Crystal, Method, Remark, Result
amorphous Al58Bi42 oxide, r²SCAN with HSE06's shift, a learned potential made the glass, computed band gap energy by the Tauc method 3.835 eV; n(633 nm) 2.068
amorphous Ge22Sb20Te48Se10, r²SCAN with HSE06's shift, "a learned potential made the glass; this method failed a lab check: Tauc gap, between like materials", computed band gap energy by the Tauc method 0.749 eV
amorphous 46Ta2O5·54ZrO2, r²SCAN with HSE06's shift, a learned potential made the glass, computed band gap energy by the Tauc method 4.769 eV; n(633 nm) 2.139
amorphous As18Ge14Se68, r²SCAN with HSE06's shift, "a learned potential made the glass; this method failed a lab check: Tauc gap, between like materials", computed band gap energy by the Tauc method 1.795 eV
amorphous 47HfO2·40ZrO2·13TiO2, r²SCAN with HSE06's shift, a learned potential made the glass, computed band gap energy by the Tauc method 4.392 eV; n(633 nm) 2.211
amorphous 90.1ZrO2·9.9Y2O3, r²SCAN with HSE06's shift, a learned potential made the glass, computed band gap energy by the Tauc method 5.145 eV; n(633 nm) 2.157
amorphous 76.7SiO2·11.1Al2O3·12.2ZnO, r²SCAN with HSE06's shift, a learned potential made the glass, computed band gap energy by the Tauc method 5.756 eV; n(633 nm) 1.546
amorphous Ge39Sb21Se24S16, r²SCAN with HSE06's shift, "a learned potential made the glass; this method failed a lab check: Tauc gap, between like materials", computed band gap energy by the Tauc method 0.663 eV
amorphous 28.1Al2O3·15.8B2O3·28.8CaO·27.3SiO2, r²SCAN with HSE06's shift, a learned potential made the glass, computed band gap energy by the Tauc method 6.527 eV; n(633 nm) 1.610
amorphous Nb64Ge28Ta8 oxide, r²SCAN with HSE06's shift, a learned potential made the glass, computed band gap energy by the Tauc method 4.266 eV; n(633 nm) 1.997
amorphous Si0.69Al0.31O0.981N0.576, r²SCAN with HSE06's shift, a learned potential made the glass, computed band gap energy by the Tauc method 5.314 eV; n(633 nm) 1.748
amorphous Hf0.71Al0.19Zr0.1O1.339N0.378, r²SCAN with HSE06's shift, a learned potential made the glass, computed band gap energy by the Tauc method 3.849 eV; n(633 nm) 2.215
amorphous Ge25As40Se35, r²SCAN with HSE06's shift, "a learned potential made the glass; this method failed a lab check: Tauc gap, between like materials", computed band gap energy by the Tauc method 1.049 eV
amorphous 61.3HfO2·15.6Al2O3·23.1SiO2, r²SCAN with HSE06's shift, a learned potential made the glass, computed band gap energy by the Tauc method 5.745 eV; n(633 nm) 1.863
amorphous Hf70Mg24Lu6 oxide, r²SCAN with HSE06's shift, a learned potential made the glass, computed band gap energy by the Tauc method 5.419 eV; n(633 nm) 2.018
amorphous Si40B34Al26 oxide, r²SCAN with HSE06's shift, a learned potential made the glass, computed band gap energy by the Tauc method 7.060 eV; n(633 nm) 1.468
amorphous 55.2Al2O3·22.4ZrO2·17.6SiO2·4.8Ta2O5, r²SCAN with HSE06's shift, a learned potential made the glass, computed band gap energy by the Tauc method 5.499 eV; n(633 nm) 1.779
amorphous Si22Ge19Te59, r²SCAN with HSE06's shift, "a learned potential made the glass; this method failed a lab check: Tauc gap, between like materials", computed band gap energy by the Tauc method 0.818 eV
amorphous Si0.88Al0.07Ca0.05O0.748N0.778, r²SCAN with HSE06's shift, a learned potential made the glass, computed band gap energy by the Tauc method 5.064 eV; n(633 nm) 1.806
amorphous 56.5HfO2·30.5ZrO2·7.3Al2O3·5.6Nb2O5, r²SCAN with HSE06's shift, a learned potential made the glass, computed band gap energy by the Tauc method 4.637 eV; n(633 nm) 2.089
amorphous In5Ge37Te58, r²SCAN with HSE06's shift, "a learned potential made the glass; this method failed a lab check: Tauc gap, between like materials", computed band gap energy by the Tauc method 0.366 eV
amorphous 30.7B2O3·40.5SiO2·28.8GeO2, r²SCAN with HSE06's shift, a learned potential made the glass, computed band gap energy by the Tauc method 6.241 eV; n(633 nm) 1.488
amorphous Si0.63B0.21Mg0.16O1.219N0.344, r²SCAN with HSE06's shift, a learned potential made the glass, computed band gap energy by the Tauc method 5.713 eV; n(633 nm) 1.624
amorphous Zr0.6Hf0.4O0.8N0.8, r²SCAN with HSE06's shift, a learned potential made the glass, computed band gap energy by the Tauc method 2.970 eV; n(633 nm) 2.589